Compound, Symmetry, Case, Functional, E_strain at tensile strain ε = 15% [meV/atom], E_strain at tensile strain ε = 17.5% [meV/atom], E_strain at tensile strain ε = 18.8% [meV/atom], E_strain at tensile strain ε = 20% [meV/atom], E_strain at tensile strain ε = 21.2% [meV/atom], E_strain at tensile strain ε = 22.5% [meV/atom]
Si, Fd-3m, "ordered alloy with Al on 1 of 16 Si sites, neutral Si15Al cell of symmetry F-43m, in tension along [111], other stresses relaxed", r2SCAN meta-GGA, 192.2, 252.7, 283.7, 314.6, 345.5, 375.2